First-principles data

r2SCAN gives the (105) surface of VCu2 (space group I4/mmm) a surface energy γ of 2.0 J/m^2.

r2SCAN predicts that the (111) surface of Pd3Ag2S (space group P4132) has a surface energy γ of 0.9 J/m^2.

r2SCAN+rVV10 predicts that the (21-30) GaSnS3 surface (space group P-31m) (remark: perhaps lowered by a distortion) has a surface energy γ of 0.1 J/m^2.

r2SCAN predicts that the (211) surface of Sc4Co3Ru (space group Im-3m) has a surface energy γ of 2.1 J/m^2.

r2SCAN predicts that the (1 1 -2) Ca5Si2N6 surface (space group C2/c) has a surface energy γ of 1.1 J/m^2.

r2SCAN gives the (1 1 0) Cd2Sn2As3P surface (space group C2) a surface energy γ of 0.7 J/m^2.

r2SCAN gives the (1 1 2) SrCu2Ge2 surface (space group I4/mmm) a surface energy γ of 0.9 J/m^2.

r2SCAN predicts that the (20-21) Ti2HgN surface (space group P6_3/mmc) has a surface energy γ of 1.8 J/m^2.

r2SCAN+rVV10 gives the (1 0 1) CaMgAg surface (space group Pnma) a surface energy γ of 0.8 J/m^2.

r2SCAN+rVV10 predicts that the (1 0 3) defect stannite HgIn2Te4 surface has a surface energy γ of 0.4 J/m^2.

r2SCAN+rVV10 gives the (1 1 -2) La6Ge2SbTe3 surface (space group C2/m) a surface energy γ of 0.7 J/m^2.

r2SCAN gives the (01-12) Ti3Bi2 surface (space group R-3m) a surface energy γ of 1.0 J/m^2.